BEEF-vdW gives a 2D slab of Mn$_{2}$Ga$_{2}$Se$_{5}$ (two monolayers stacked with a 180° twist, selenium above deeper-lying selenium) a vacuum work function of 4.3 eV.
rev-vdW-DF2 gives a 2D slab of HfBiTe (bilayer, 180° twist, Te on top of Hf) (remark: doubtful) a vacuum work function of 4.8 eV.